Task: estimate the r2SCAN result for a missing Si atom near the Al2O3/4H-SiC(0001) interface (0.8 Å into the 4H-SiC from interface 1, the Si face, (0001), of 4H-SiC against Al2O3, at a site bonded to 3 C + 1 O) (remark: one site in one model; a metastable level in HSE06; the defect moves or rebonds away from this site; not converged with the cell's size; the same calculation in HSE06 missed its lab check).
Answer: position of the -3/-4 charge transition level relative to the valence-band maximum of 4H-SiC 1.17 eV

Task: estimate the transition-state theory with Eckart tunneling on PW6B95-D3(BJ)//ωB97X-D3(BJ) result for the gas-phase ligand exchange Sn(CH3)4 + Si(CH3)3(N(CH3)2) → Sn(N(CH3)2)(CH3)3 + Si(CH3)4 (remark: not checked against measurements).
Answer: log10 of the high-pressure-limit rate constant (cm³ molecule⁻¹ s⁻¹) at 100 °C -46.1, log10 of the high-pressure-limit rate constant (cm³ molecule⁻¹ s⁻¹) at 200 °C -40.0, log10 of the high-pressure-limit rate constant (cm³ molecule⁻¹ s⁻¹) at 300 °C -36.0 and log10 of the high-pressure-limit rate constant (cm³ molecule⁻¹ s⁻¹) at 400 °C -33.1

Task: estimate the r2SCAN result for ordered Ag-for-Ru substitution (1 per 16 Ru sites) in Ru (P6_3/mmc) (neutral Ru15Ag cell of symmetry P-6m2, in tension along [0001], other stresses relaxed) (remark: run without spin, though a magnetic state lies lower at the highest stress).
Answer: strain perpendicular to both the pulling direction and [2-1-10] at 12.5% axial extension -2.4 %, strain perpendicular to both the pulling direction and [2-1-10] at 15% axial extension -2.8 %, strain perpendicular to both the pulling direction and [2-1-10] at 17.5% axial extension -3.2 % and strain perpendicular to both the pulling direction and [2-1-10] at 20% axial extension -3.6 %

Task: estimate the r2SCAN with semicore states result for an O atom (bonded to 1 In and 2 Zn at 1.88 to 2.09 Å) in a-InGaZnO (In:Ga:Zn = 3:1:1) (defect-free, quenched sample 6) (remark: such values missed their lab check; a learned potential made the glass).
Answer: ¹⁷O quadrupolar coupling constant C_Q 4.58 MHz

Task: estimate the ωB97M-V//ωB97X-D3(BJ) result for the vapor-phase conversion of SiH(CH3)3 and SiH3N(CH3)2 into SiH(CH3)2(N(CH3)2) and SiH3CH3 via exchange of ligands (remark: not checked against measurements).
Answer: ΔH‡(298 K) relative to separated reactants on the singlet surface 182.7 kJ mol⁻¹

Task: estimate the r2SCAN+rVV10 result for the etch step (*Ge)(*GeH)2Ge(CH3) + HCl(g) → (*Ge)(*GeH)GeCl(CH3) + *GeH2 (HCl breaking the Ge-Ge chain bond) on (110)-oriented germanium in which every top surface atom carries one H atom (1.36 nm² cell).
Answer: zero-point vibrational energy (ZPVE) correction to the barrier height from the adsorbed state -0.04 eV, ΔZPE (separated reactants → TS) -0.02 eV, vibrational zero-point correction to ΔE_ads of the unreacted molecule 0.02 eV and ZPE correction to the reaction energy (separated reactants → product) 0.04 eV

Q: What does LDA on r2SCAN+rVV10 geometries give for a shorted capacitor of polar (Pca21) Hf0.5Zr0.5O2 (001) between W(110) electrodes (8 cation planes thick, ordered alloy, bcc W strained to fit the film, abrupt single-domain model, polarization counted from cubic fluorite, with La in place of all the outermost cations and 1/2 O removed for each outermost cation at its top interface, at the bottom electrode) (remark: the same calculation in r2SCAN+rVV10 missed its lab check; includes any change in the interface's bonding)?
A: The electron barrier change ΔΦ_n upon polarization switching (away from the electrode minus toward it) is -0.44 eV.

Q: What does r2SCAN+rVV10//rev-vdW-DF2 give for the reaction SiBr2CH3* → SiBrCH3* + Br* on Si/Ti-terminated C54-TiSi2(131) (axes a < b < c) (remark: the same calculation in rev-vdW-DF2 missed its lab check)?
A: The reaction barrier measured from the adsorbed reactant is 0.04 eV.

Q: What does HSE06-D3(BJ)//r2SCAN+rVV10 give for the ligand transfer Cl* + Hhfac → hfac* + HCl, which hands hfac to a top Ga atom (originally bonded to 3 N and 2 Cl) on GaN(0001) with 3 Cl per 4 outermost Ga atoms (1.05 nm² cell) (remark: r2SCAN+rVV10 missed its lab check on barriers; a higher saddle may lie on the way; a lower path may exist; other bonds change too; the polar slab has an unscreened field)?
A: The reverse barrier from the adsorbed products is 0.35 eV.

Q: What does rev-vdW-DF2//r2SCAN+rVV10 give for the reaction Mg* + 2 F* + 2 H(Me2amd)(g) → Mg vacancy + Mg(Me2amd)2(g) + 2 HF(g) (Me2amd = N,N'-dimethylacetamidinate) at a top Mg atom (originally bonded to 5 F) on MgF2(110) (1.58 nm² cell) (remark: r2SCAN+rVV10 missed its lab check on which materials etch)?
A: The energy change of the overall reaction per etched atom is 5.71 eV.

Task: estimate the RPBE result for N at interstitial positions of the Σ5 (210)[001] symmetric tilt grain boundary in fcc Cu (one N atom per 0.14 nm² of boundary, pulled along its normal at 0 K with the lateral lattice held, 30-site bicrystal 3.6 Å across at its narrowest with boundaries 12 Å apart) (remark: not checked against measurements; a rearranged structure's, as it gave way in part first, so it may depend much on the loading steps; usually a few % past an instability).
Answer: ideal tensile strength (maximum normal stress) 12.3 GPa

Q: What does r2SCAN give for interstitial Cl in ZrB2 (P6/mmm) (most stable site, Cl next to 2 B) (remark: rough, from a coarse k-mesh)?
A: The Ω_rel is 24.0 Å^3.

Q: What does PBEsol at r2SCAN's lattice give for Hf substituting for Al neighboring O substituting for N in wurtzite AlN (P6_3mc) (charge 0, Cs symmetry, atom: the defect's O, with 3 Al and 1 Hf as neighbours)?
A: The largest wavenumber from the one-atom partial Hessian (rest of the lattice frozen) is 678 cm^-1.

Q: What does r2SCAN give for an As-on-Ga antisite defect neighboring Te substituting for As in zinc-blende GaAs (charge +1) (remark: such values missed their lab check, which had only other elements; one k-point can split like atoms by about 0.3 eV)?
A: The initial-state contribution to the Ga 2p XPS binding-energy shift from the pristine crystal, averaged over 3 atoms 3.9 Å from the defect centre is 0.29 eV, the initial-state contribution to the Ga 2p XPS binding-energy shift from the pristine crystal, averaged over 4 atoms 4.0 Å from the defect centre is 0.30 eV and the initial-state contribution to the Ga 2p XPS binding-energy shift from the pristine crystal, averaged over 3 atoms 4.3 Å from the defect centre is 0.18 eV.

Task: estimate the ωB97X-D3(BJ) result for the gas-phase oxidative addition Ir(C2H4)(acac) + SiH2Cl2 → IrH(SiHCl2)(C2H4)(acac), acac = pentane-2,4-dionate (acac: acetylacetonate).
Answer: entropy of reaction at 298 K and 1 bar -184.4 J/(mol K) and vibrational zero-point term in Δ_rH 9.1 kJ mol⁻¹

Q: What does HSE06 give for Li substituting for Zn neighboring Li substituting for Zn in monoclinic InGaZnO4 (indium gallium zinc oxide) (P2/m) (Ga and Zn ordered in rows, charge -1, spin 1/2, about Cs symmetry, nucleus: O with 1 Ga at 1.89 Å and 2 Li at 2.01 Å, with the most spin)?
A: The a_iso(¹⁷O) is -45.1 MHz, the ¹⁷O dipolar hyperfine coupling T (A∥ = a_iso + 2T) is -130 MHz, the ¹⁷O quadrupolar coupling constant C_Q is -15.0 MHz, the nuclear quadrupole coupling asymmetry η is 0.41, the net spin within the atom's Voronoi cell is 0.874 electrons and the site-projected net spin of s character (PAW sphere) is 0.012 electrons.

Q: What does HSE06 give for Sn substituting for Zr in baddeleyite (ZrO2) (charge -1, spin 1/2, about C1 symmetry, nucleus: O with 3 Zr at 2.11 to 2.23 Å and 1 Sn at 2.37 Å, 2.37 Å from the atom with the most spin) (remark: this charge is never the stable one)?
A: The a_iso(¹⁷O) is -54.8 MHz, the ¹⁷O dipolar hyperfine coupling T (A∥ = a_iso + 2T) is -5.06 MHz, the ¹⁷O quadrupolar coupling constant C_Q is -1.56 MHz, the nuclear quadrupole coupling asymmetry η is 0.21, the net spin within the atom's Voronoi cell is 0.050 electrons and the site-projected net spin of s character (PAW sphere) is 0.006 electrons.

Task: estimate the HSE06 result for La substituting for Zr neighboring Ta substituting for Hf in ordered Hf0.5Zr0.5O2 (Pc) (polar orthorhombic phase, Hf and Zr in alternate (001) planes, charge -1, spin 1/2, about C1 symmetry, nucleus: Zr with 7 O at 2.04 to 2.26 Å, 3.45 Å from the atom with the most spin).
Answer: net spin within the atom's Voronoi cell 0.009 electrons, site-projected net spin of s character (PAW sphere) 0.002 electrons and atomic d spin population ρ_d (PAW sphere) 0.007 electrons

Task: estimate the PBEsol on r2SCAN geometries result for an Rh atom dissolved interstitially in amorphous ZrO2 (charge 0, mean over cells) (remark: not checked against measurements; a learned potential made the glass).
Answer: barrier for 10 Å migration out of its deepest site 1.86 eV

Task: estimate the RPBE//rev-vdW-DF2 result for the reaction Mo(NH3)Cp2* → MoCp2* + NH3* on Mo/N-terminated β-Mo2N(001) (remark: this method puts whole depositions too far uphill; an adsorbate's ring lies on the surface, and has nearly left its metal; the program warned about an electronic state).
Answer: Δ_rE for separately adsorbed species -1.21 eV

Q: What does r2SCAN give for cubic Mo-Al compound Mo3Al (Pm-3n) (Cr3Si-type structure, in shear on (001) along [110], other stresses relaxed)?
A: The ε_⊥ (normal to the slip plane) at shear strain γ = 1.4% is 0.0 %, the ε_⊥ (normal to the slip plane) at shear strain γ = 3.5% is 0.0 %, the ε_⊥ (normal to the slip plane) at shear strain γ = 7% is 0.2 %, the ε_⊥ (normal to the slip plane) at shear strain γ = 10.5% is 0.4 %, the ε_⊥ (normal to the slip plane) at shear strain γ = 14% is 0.6 % and the ε_⊥ (normal to the slip plane) at shear strain γ = 17.5% is 1.0 %.

Q: What does r2SCAN with half a core hole give for an O atom (neighbours Ga at 1.89 Å (which has 3 O), Zn at 1.93 Å (4 O), In at 2.11 Å (5 O); 3.18 Å from the defect) at an O vacancy (charge 0; the missing O was bonded to 2 In, 1 Ga and 1 Zn; nearest metals Zn at 1.7 Å, Ga at 1.7 Å, In at 2.6 Å, In at 3.0 Å and In at 3.7 Å) in a-InGaZnO (In:Ga:Zn = 3:2:1) (remark: such values missed their lab check; a learned potential made the glass)?
A: The O K-edge onset energy relative to that of the same atom in the defect-free cell is -0.55 eV and the shift of the intensity-weighted mean energy of the O K-edge absorption vs. the same atom with the defect absent is -0.04 eV.

Q: What does PBEsol + Landauer transport give for Cu-for-Si substitution at the Σ9 (221)[1-10] STGB of fluorite-structured CoSi2 (2.36 solute atoms per nm²) (remark: the same calculation in r2SCAN missed its lab check on pure metals' clean boundaries; may not be converged)?
A: The ΔRA relative to the clean boundary is -0.21 fΩ m², the areal resistance is 1.69 fΩ m², the mean probability of electron backscattering at the interface is 58.1 % and the Landauer G/A is 0.3440 ×10¹⁵ S/m².

Q: What does PBEsol on r2SCAN geometries give for Sn diffusion via vacancies in hexagonal WC (tungsten carbide) (P-6m2) (on C's site, paired with a vacancy of C) (remark: not checked against measurements; an upper bound; activation energies built on it missed their lab check)?
A: The migration energy in the (001) plane is 3.68 eV, the upper bound on the migration barrier for three-dimensional diffusion is 5.60 eV and the E_saddle,max (solute hops) − E_min (solute–vacancy pair) is 3.21 eV.

Task: estimate the r2SCAN+rVV10 result for tetragonal Hf0.5Zr0.5O2:Si,Ce (P42/nmc, 6.25% Si and 6.25% Ce relative to all cations) (stress-free, one quasi-random Hf14Zr14Si2Ce2O64 cell) (remark: the tetragonal cell is distorted, and is tetragonal only on average).
Answer: average Bader charge of Si 3.31 e, average Bader charge of Hf 2.74 e, average Bader charge of Zr 2.69 e, average Bader charge of Ce 2.43 e and average Bader charge of O -1.37 e

Task: estimate the r2SCAN+rVV10 result for a single Cu atom adsorbed on Al(111) with 1/4 of the top-layer Al atoms replaced by Cu (remark: this method missed its lab check on metal adatoms; the adatom is partly embedded, or the surface buckles under it; the added element's arrangement is assumed).
Answer: energy change on adsorbing an isolated atom on the surface (negative if bound) -3.725 eV

Task: estimate the r2SCAN ΔSCF on r2SCAN+rVV10 geometries result for a Si atom (bonded to 2 C and 2 Cl) of intact adsorbed SiMe2Cl2 on (2×2) phase of fcc-site O on Ir(111) at 1/4 ML coverage (coverage 0.98 per nm²) (remark: its lab check passed, but had no case like this; at best metastable, as a reacted form is lower).
Answer: binding energy of the Si 2p3/2 photoemission line (zero at the Fermi level, calibrated using one measured line) 101.67 eV

Task: estimate the r2SCAN result for MgZnO2 (Pmc21) with Zr on 6.25% of the Zn sites (1.3×10²¹ cm⁻³) (ordered alloy, periodic array of neutral dopants, at the undoped r2SCAN lattice, no spin-orbit coupling) (remark: not checked against measurements).
Answer: computed E_g (undoped host) 2.658 eV and computed HOMO–LUMO gap of the doped supercell over the sampled k-points 0.818 eV

Q: What does ωB97M-V/SMD//B3LYP-D4 give for the third transition state for Si–N bond cleavage by aqueous H3PO4 in the silicon nitride cluster model Si(NH2)2(OH)-NHSiH3 (1 further explicit water, etchant at 1 mol/L, associative path; at this point: H transfer)?
A: The Wiberg bond index of the Si–N bond to the leaving group is 0.60, the intrinsic atomic orbital partial charge on the central silicon atom is 1.78 e and the leaving N atom charge (IAO) is -1.08 e.

Task: estimate the LDA + Landauer transport result for RuAl (CsCl-type) Σ7(321)[-111] STGB with Co substituted for Ru (3.0 solute atoms per nm²) (remark: the same calculation in r2SCAN missed its lab check on pure metals' clean boundaries; the functionals differ widely on the added resistance; what a magnetic solute adds depends strongly on the functional; the functionals differ on the solute's moment; may not be converged; its magnetic state is unsure).
Answer: RA of the spin-up channel alone 1.71 fΩ m² and spin-down channel area-specific resistance 1.71 fΩ m²

Q: What does HSE06 give for F substituting for O neighboring Fe substituting for Ga in β-Ga2O3 (charge 0, spin 2, on the O site with 3 Ga at a mean 1.91 Å and the Ga site with 6 O at a mean 2.00 Å, about C1 symmetry, nucleus: F with 2 Ga at 1.90 to 2.13 Å and 1 Fe at 2.26 Å, part of the defect, 2.26 Å from the atom with the most spin)?
A: The net spin within the atom's Voronoi cell is 0.028 electrons, the site-projected net spin of s character (PAW sphere) is 0.002 electrons and the p-orbital spin population in the atom's PAW sphere is 0.014 electrons.

Task: estimate the r2SCAN ΔSCF result for an Al atom (bonded to 4 O at 1.83 to 1.92 Å and 1 W at 3.22 Å; 2.0 Å from the defect's centre; 2.8 Å into the amorphous Al2O3 from the electrode's outer plane) at an O vacancy (1.4 Å outside the electrode's outer plane) in a stack of metal-insulator-metal stack (amorphous Al2O3, W(110) electrodes, O excess of 6.2 atoms/nm²) (remark: atoms' shifts narrowly missed their lab check; one small model of the interface; the stack has a lower, rebuilt form; the shift's zero is unsure by a few tenths of an eV; the frozen core made Al's shifts 12% off in test molecules).
Answer: Al 2p binding energy minus its average over sites 3 to 5.5 Å from the metal in amorphous Al2O3 without the defect -0.94 eV